Simulation summary

With DFT (r2SCAN), we obtain for the (310) surface of HgCd4O5 (I4/m) a valence band maximum below the vacuum level of 4.9 eV.

Calculations on the Nb3BiO9 (10-1) surface (No. 11) with DFT (r2SCAN) yield a valence band maximum below the vacuum level of 6.6 eV.

With DFT (r2SCAN), we obtain for the α-barium pentafluoroaluminate (001) surface a valence band maximum below the vacuum level of 7.6 eV.

Calculations on the ScBiSe3 (10-1) surface (No. 11) with DFT (r2SCAN) yield a valence band maximum below the vacuum level of 5.8 eV.

With DFT (r2SCAN), we obtain for the Mn2Mg11O13 (011) surface (No. 71) a valence band maximum below the vacuum level of 3.4 eV.

With DFT (r2SCAN), we obtain for the Nb2O2F3 (100) surface (No. 15) a valence band maximum below the vacuum level of 5.6 eV.

With DFT (r2SCAN), we obtain for the VTaO5 (100) surface (No. 62) a valence band maximum below the vacuum level of 8.6 eV.

With DFT (r2SCAN), we obtain for the GeSiS4 (110) surface (No. 23) a valence band maximum below the vacuum level of 6.6 eV.